surface reaction Al(C₂H₅)₂F_ads → Al(C₂H₅)F_ads + C₂H₅_ads on RuAl(100), Al termination | harmonic transition-state theory on RPBE//rev-vdW-DF2 | log10 of the forward rate constant in s⁻¹ (200 °C): 4.6 | log10 of the forward rate constant in s⁻¹ (300 °C): 6.0 | log10 of the forward rate constant in s⁻¹ (400 °C): 7.1 | log10 of the backward rate constant in s⁻¹ (300 °C, per site at unit coverages): 7.4 | log10 of the reaction probability per collision from the gas (300 °C): -4.5
non-crystalline InGaZnO₄ with 6.9 surface OH groups per square nanometer, reaction O-H* + HfCl4 → O-HfCl3* + HCl at a full inhibitor layer of butanethiol (bound by BuSH + OH* → C4H9S* + H2O; 5.2 per nm²), slab cell with a surface area of 1.16 nm² | r²SCAN+rVV10 (remark: not checked against measurements; one patch of a glass that a learned potential made; the slab has a lower form) | reaction energy (from the separated reactants to the separated products): -0.61 eV
SnO2 (P42/mnm) with F on 1.56% of the O sites (8.6×10²⁰ cm⁻³), periodic array of neutral dopants, at the undoped r2SCAN lattice, no spin-orbit coupling | HSE06 on r²SCAN geometries (remark: not checked against measurements) | Fermi level above the conduction band edge: 1.146 eV
tantalum monoarsenide (I4₁md), substrate-free layer, 0.69 nm thick, parallel to the (100) plane, 4-atomic-layer-thick film | RPBE on rescaled r²SCAN geometries | density of states at the Fermi level: 0.312 states/(eV atom)